First-principles data

With r2SCAN+rVV10, we obtain for the band of the antisymmetric deformation of CH3 bonded to Si (6 modes per cell) at the reacting site before the step O-SiMe3* + AlCl3 → O-AlCl2* + SiMe3Cl (earlier: SiMe3(NMe2) binds at O-H and loses NMe2 as HNMe2) on α-cristobalite SiO2(101) with 4.9 single silanols per nm² (1.6 nm² cell) (remark: such values missed their lab check in r2SCAN+rVV10) a ν̃_harm of the band's lowest-wavenumber component of 1434 cm^-1, an upper end of the band's harmonic frequency range of 1465 cm^-1, a vibrational wavenumber (harmonic, probing field normal to the surface) of 1460 cm^-1 and a harmonic wavenumber for an electric field parallel to the surface of 1449 cm^-1. With DFT (r2SCAN), we obtain for the H_i–Be_Ga complex in CuAu-type GaInAs2 (In and Ga in alternate (001) planes (the real alloy is mostly random), charge 0, Cs symmetry, local vibrational mode: the 3rd highest of 6) (remark: the cell may be too small; less sure, as it changed much with one k-point) a kinetic energy distribution (KED) fraction for the Be atom in the defect of 0.89, a kinetic energy distribution (KED) fraction for the H atom in the defect of 0.04, a mode kinetic energy fraction on As at 2.25 Å from the defect Be atom (higher value of 2 such neighbors) of 0.03, a fraction of the mode's kinetic energy on an As atom 2.25 Å from the defect's Be (smaller fraction of 2 such atoms) of 0.03 and an angle between the c axis and the displacement of the defect Be atom of 90 deg. Calculations on an O atom (bonded to 4 Zn; 3.51 Å from the defect) at an O vacancy holding two H (charge +2; as one H on metal and a hydroxyl; the missing O was bonded to 2 Ga and 1 Zn; nearest metals Ga at 1.9 Å, Ga at 1.9 Å, Ga at 2.9 Å, Zn at 3.0 Å and Zn at 3.3 Å) in amorphous Ga-Zn oxide (Ga:Zn = 1:2) with DFT (r2SCAN) (remark: such values missed their lab check; a learned potential made the glass) yield an oxygen-17 quadrupolar coupling C_Q of 1.84 MHz and a quadrupolar asymmetry of 0.51. With HSE06 on r2SCAN+rVV10 geometries, we obtain for antipolar o-HfO2 (Pbca) with 3.12% of cation sites occupied by Si and 3.12% by Sn (no applied stress, one SQS realization with cell contents Hf30SiSnO64) (remark: not checked against measurements) a highest occupied state relative to that of the ferroelectric Pca2_1 phase (anion alignment) of 0.11 eV and a ΔE_CBM vs polar Pca21 phase (anion alignment) of -0.04 eV.